{"compound": "4H-carborundum", "space_group": "P63mc, No. 186", "system": "defect pair of a native C interstitial and Ti at the Si position, ground-state structure at each charge state q", "method": "HSE06", "remark": "not checked against measurements", "trace of the relaxation volume tensor for q = +2, EF at the VBM [Å3]": 14.3, "relaxation volume in charge state +2 with the Fermi level at the conduction band minimum [Å3]": 15.1, "∂E^f/∂ε_biax, (001) plane, tensile ε > 0, q = +2, EF = VBM [meV/%]": -613, "strain derivative of the defect formation energy for uniaxial stress along [100] (tensile strain positive), charge state +2, EF at the VBM, minimum over defect orientations [meV/%]": -261, "maximum strain derivative of the defect formation energy over orientations, uniaxial tension along [100], charge state +2, Fermi level at the VBM [meV/%]": -205}
{"compound": "β-Si3N4(0001) (clean, reconstructed surface)", "system": "one impact of a neutral 5 eV H atom, incidence: normal, impact parameters: 1.78 Å (N, 0.8 Å deep) and 0.46 Å (Si, 1.9 Å deep), slab temperature: 0 K, depth origin: topmost host atom, positive downward", "method": "r2SCAN molecular dynamics", "remark": "one trajectory, not a mean", "increase in potential energy at t = 12.6 fs [eV]": 0.62, "increase in potential energy at t = 14.8 fs [eV]": 0.25, "increase in potential energy at t = 16.9 fs [eV]": 0.17, "increase in potential energy at t = 19 fs [eV]": 0.22, "increase in potential energy at t = 23.3 fs [eV]": 0.21, "increase in potential energy at t = 25.4 fs [eV]": 0.19}
{"compound": "missing O atom near the interface of noncrystalline SiO2 with the β-Ga2O3(-201) surface", "system": "1.7 Å into the β-Ga2O3 from interface 1, total charge 0, reaction: the O vacancy + H2 → 2 H on its cations", "method": "RPBE + transition-state theory with a kT/h prefactor", "remark": "one path at one site in one model; not checked against measurements", "base-10 logarithm of the reverse rate constant (s⁻¹) including zero-point energy at 125 °C": -7.6, "base-10 logarithm of the reverse rate constant (s⁻¹) including zero-point energy at 400 °C": 1.0}
{"compound": "hydroxylated m-HfO2(001) slab with 7.6 bridge-bonded OH per nm² of surface", "system": "surface Hf atom (bonded to 6 O, and to Cl of the adsorbate; 1.1 Å below the adsorbate-free surface's top heavy atom) beside the adsorbed product of the step O-H* + AlMe2Cl → O-AlMeCl* + CH4, surface concentration Γ = 0.95 nm⁻²", "method": "r2SCAN on r2SCAN+rVV10 geometries", "remark": "the product may have lower forms", "ground-state q_Bader(Hf) [e]": 2.63, "Bader charge of Hf with the core hole (hole charge included) [e]": 2.77}
{"compound": "amorphous In-Ga oxide (In:Ga = 1:1)", "system": "O atom (bonded to 1 In and 2 Ga; 3.46 Å from the defect) at an O vacancy (charge +2; the missing O was bonded to 1 In and 2 Ga; nearest metals Ga at 1.9 Å, Ga at 2.1 Å, In at 2.4 Å, In at 3.4 Å and In at 3.6 Å)", "method": "LAK on r2SCAN geometries", "remark": "such values missed their lab check; a learned potential made the glass", "¹⁷O quadrupole coupling constant (C_Q) [MHz]": 4.18}
{"compound": "bare α-Al2O3(1-102)", "system": "ordered monolayer of the phosphonic acid C8H19O3P (R-PO(OH)2 → RPO3H* + H*, R = octyl, H* on a surface anion), 4.11 molecules per nm², 1 per cell", "method": "rev-vdW-DF2", "number of gauche torsions along the tails, Ng [per cell]": 0, "average number of bonds formed with the substrate [per molecule]": 2, "mean bond length between adsorbate O and surface Al [angstrom]": 1.85}
{"compound": "Cl/Si0.5Ge0.5(100)-(2×1) with two Cl per dimer, one on each atom", "system": "Cl atom (bonded to Si of the surface) of reacted ClF3 (split into Cl (on Si) and 3 × F (on Si)), surface concentration Γ = 0.82 nm⁻²", "method": "r2SCAN ΔSCF on r2SCAN+rVV10 geometries", "remark": "not checked against measurements; one random arrangement of the alloy; other products may be lower", "EB(Cl 2p3/2) − EB(Cl 2p3/2 of Cl bonded to 3 F in gas-phase ClF3) [eV]": -7.40, "Cl 2p3/2 binding-energy shift excluding final-state relaxation, relative to Cl coordinated to 3 F in gaseous ClF3 [eV]": -5.10, "Cl 2p3/2 final-state shift (screening part only) vs. Cl bonded to 3 F in ClF3(g) [eV]": -2.30}
{"compound": "polar orthorhombic (Pca21) Hf0.5Zr0.5O2 with Sn on 6.25% of the cation sites", "system": "(001) film at +2% biaxial strain, one quasi-random Hf15Zr15Sn2O64 cell, uniform polarization reversal with the polar and spacer layers swapping roles", "method": "HSE06 on r2SCAN+rVV10 geometries", "remark": "not checked against measurements; the path passes a structure below both polar states; may be too low, as this method's own top may lie elsewhere", "ferroelectric switching barrier [meV per formula unit]": 2.8}
{"compound": "oxygen vacancy near the HfSiO4/Si(001) interface", "system": "7.1 Å into the amorphous HfSiO4 from interface 1, the upper (001) face of Si against HfSiO4, total charge 0, reaction: the O vacancy + H2 → 2 H on its cations", "method": "r2SCAN + transition-state theory with a kT/h prefactor", "remark": "one path at one site in one model; not checked against measurements", "log10 kf (kf in s⁻¹, ZPE-corrected) at 125 °C": 5.2, "log10 kf (kf in s⁻¹, ZPE-corrected) at 400 °C": 8.6, "base-10 logarithm of the reverse rate constant (s⁻¹) including zero-point energy at 125 °C": -0.9, "base-10 logarithm of the reverse rate constant (s⁻¹) including zero-point energy at 400 °C": 5.0}
{"compound": "amorphous Ta2O5 between TiN(001) electrodes with 5.2 more O per nm²", "system": "Al on Ti's site (0.3 Å outside the electrode's outer plane; nearest its centre are Al at 0.0 Å, O at 1.8 Å and N at 2.1 Å) in a stack", "method": "PBEsol on r2SCAN geometries", "remark": "atoms' shifts narrowly missed their lab check; one small model of the interface", "change in initial-state O 1s binding energy caused by the defect at one atom 1.8 Å from its centre [eV]": -0.47, "defect-induced N 1s BE shift without final-state effects (mean of 4 atoms 2.1 Å from the defect center) [eV]": -0.21, "change in initial-state N 1s binding energy caused by the defect at one atom 2.5 Å from its centre [eV]": -0.13, "change in initial-state Ti 2p binding energy caused by the defect at one atom 2.9 Å from its centre [eV]": 0.05, "defect-induced initial-state Ti 2p binding-energy shift for one atom 3.0 Å from the defect center (lower-valued of 2 site types at that distance) [eV]": -0.09, "initial-state contribution to the defect-induced Ti 2p binding-energy shift ΔEB of an individual atom 3.0 Å from the defect center (algebraically higher of 2 distinct shifts at that distance) [eV]": -0.03}
{"compound": "MgAl2O4 spinel", "space_group": "Fd-3m", "system": "Sn on Mg's site", "method": "r2SCAN with HSE06 band edges", "remark": "a further charge may be stable", "highest stable defect charge state [e]": 2, "lowest stable charge state [e]": 0.00}
{"compound": "tungsten hemicarbide", "space_group": "P-31m, No. 162", "system": "Li at the W position", "method": "PBEsol on r2SCAN geometries", "remark": "not checked against measurements", "heat of solution of lithium (references: bulk Li and bulk W) [eV]": 0.10}
{"compound": "wurtzite gallium mononitride", "space_group": "P63mc, No. 186", "system": "defect pair of Zn at the Ga position and Li at the Ga position, charge -1, spin 1, about Cs symmetry, nucleus: Ga with 4 N at 1.92 to 1.96 Å, 4.78 Å from the atom with the most spin, mean of 2 alike", "method": "PBEsol on HSE06 geometries", "⁶⁹Ga quadrupolar coupling constant CQ [MHz]": 9.89, "net spin within the atom's Voronoi cell [electrons]": 0.000}
{"compound": "gaseous GaF3(PMe3)", "system": "name: trifluoro(trimethylphosphine)gallium", "method": "binary-encounter-Bethe (BEB) theory on G0W0 levels//ωB97X-D3(BJ)", "remark": "not checked against measurements", "Maxwellian electron-impact ionization rate coefficient at Te = 2 eV [m³/s]": 1.4e-16, "Maxwellian electron-impact ionization rate coefficient at Te = 3 eV [m³/s]": 1.7e-15, "Maxwellian electron-impact ionization rate coefficient at Te = 5 eV [m³/s]": 1.5e-14, "Maxwellian electron-impact ionization rate coefficient at Te = 10 eV [m³/s]": 9.9e-14}
{"compound": "gas-phase adduct of AlF2I with HI preceding protonolysis to AlFI2 and HF", "system": "singlet spin state", "method": "PBE0-D3(BJ)//ωB97X-D3(BJ)", "remark": "not checked against measurements", "H_rel (298 K, separated reactants as zero) [kJ mol⁻¹]": -40.2}
{"compound": "anatase TiO2 with 2 La for Ti and 1 W for Ti in 16 formula units", "system": "lowest arrangement found, stress-free, space group P1", "method": "r2SCAN+rVV10", "remark": "not checked against measurements", "mean distance between titanium and its coordinating neighbours [angstrom]": 1.936, "length of the shortest bond to any titanium atom [angstrom]": 1.757, "effective coordination number of Ti": 5.6, "largest deviation of Ti from its ideal lattice site [angstrom]": 0.44, "mean distance between tungsten and its coordinating neighbours [angstrom]": 1.889, "length of the shortest bond to any tungsten atom [angstrom]": 1.777}
{"compound": "CoCl2(10-14) with an extra CoCl2 formula unit", "system": "ligand transfer Cl* + Hacac → acac* + HCl, which hands acac to the added Co atom (originally bonded to 4 Cl), 1.49 nm² surface cell", "method": "transition-state theory on r2SCAN+rVV10", "remark": "this method missed its lab check on barriers; a higher saddle may lie on the way", "log10 of the kinetic constant in s⁻¹ for the adsorbed molecule passing over the barrier at 150 °C": 5.5, "log10 of the kinetic constant in s⁻¹ for the adsorbed molecule passing over the barrier at 250 °C": 6.8, "log10 of the kinetic constant in s⁻¹ for the adsorbed molecule passing over the barrier at 350 °C": 7.7}
{"compound": "reaction Ni(CH2CHCH2)(Cp)* → Ni(cyclo[CCHCHCHCH])(CH2CHCH2)* + H* on Ni-terminated δ-Ni2Si(100) (axes b < a < c) precovered with 2.9 N(CH3)2 per nm²", "system": "surface cell area 1.05 nm²", "method": "harmonic transition-state theory on r2SCAN+rVV10//rev-vdW-DF2", "remark": "the same calculation in rev-vdW-DF2 missed its lab check on clean surfaces' barriers; the layer rearranges into a higher form than its reference, and a lower one may exist; an adsorbate's ring lies on the surface, and has nearly left its metal; may be too fast, as any rise to the separated fragments isn't counted", "log10(k1/s⁻¹), forward step, T = 200 °C": 6.5, "log10(k1/s⁻¹), forward step, T = 300 °C": 7.9, "log10(k1/s⁻¹), forward step, T = 400 °C": 8.9}
{"compound": "Si–N bond scission by NH4⁺/HF2⁻ in water for the Si(NHSiH3)2(NH2)-NH2 cluster model of silicon nitride", "system": "extra explicit H2O: 3, etchant: 1 mol/L, preassociated, mechanism: associative", "method": "ωB97M-V/SMD//B3LYP-D4", "remark": "this method missed its lab check; ωB97M-V's Si-N barriers are far below those from measured etch rates", "effective activation Gibbs energy at 25 °C (maximum rise above the lowest preceding minimum, reactants and off-path minima included) [kJ mol⁻¹]": 25.0, "log10 of the pseudo-first-order Eyring rate constant per bond in s⁻¹ at 25 °C and 1 mol/L preassociated etchant": 8.4}
{"compound": "a single Fe adatom at a close-packed step of V(110)", "method": "transition-state theory on PBEsol", "remark": "the same calculation in r2SCAN+rVV10 missed its lab check on barriers; the adatom is metastable, as it's lower once it enters or rearranges the surface; functionals disagree on its spin", "ledge-diffusion hop rate per path along the step bottom at 25 °C [s⁻¹]": 3.4e+07, "ledge-diffusion hop rate per path along the step bottom at 100 °C [s⁻¹]": 3.7e+08, "ledge-diffusion hop rate per path along the step bottom at 250 °C [s⁻¹]": 5.4e+09, "ledge-diffusion hop rate per path along the step bottom at 400 °C [s⁻¹]": 2.4e+10}
{"compound": "BN", "space_group": "F-43m", "system": "Si on B's site next to a vacancy of B, charge 0, spin 1, about Cs symmetry, nucleus: B with 4 N at 1.50 to 1.58 Å, 3.09 Å from the atom with the most spin, mean of 2 alike", "method": "HSE06", "remark": "in a test radical the isotropic part was over 25% off the all-electron value", "isotropic ¹¹B hyperfine coupling constant [MHz]": -7.45, "¹¹B anisotropic hyperfine constant b (A∥ = a + 2b) [MHz]": 0.99}
{"compound": "Mo(PhEt)2 adsorbed on Mo(321) precovered with 5.4 CO per nm²", "system": "1.67 nm² cell, PhEt: ethylbenzene", "method": "rev-vdW-DF2", "remark": "an adsorbate's ring lies on the surface, and has nearly left its metal", "adsorbate net charge from Bader charge analysis [e]": -1.13, "work function shift upon adsorption [eV]": -0.80, "highest-frequency harmonic mode of the adsorbate [cm⁻¹]": 3121}
{"compound": "a CuInP2S6-type monolayer of CuInP2Se6", "system": "at -4% biaxial strain, relaxed from a polar start, dipole pointing down", "method": "PBEsol", "remark": "not checked against measurements; it has no polar well", "valence band edge referenced to the upper vacuum level [eV]": -4.771, "CBM energy referenced to the top-surface vacuum level [eV]": -4.017}
{"compound": "zircon-type ZrSiO4", "system": "defect pair of a vacancy on the O sublattice and Al at the Si position, ground-state structure at each charge state q", "method": "DD-r2SCAN", "remark": "the supercell may bias an open shell's anisotropy; not checked against measurements", "slope of the defect formation energy versus biaxial strain in the (001) plane (tensile positive) for charge state 0 [meV/%]": 6, "rate of change of the formation energy with uniaxial-stress tensile strain along [100], q = 0, lowest value over orientations [meV/%]": -3, "dE_f/dε for uniaxial stress ∥ [100] (ε > 0 in tension, q = 0, max. over orientations) [meV/%]": 8}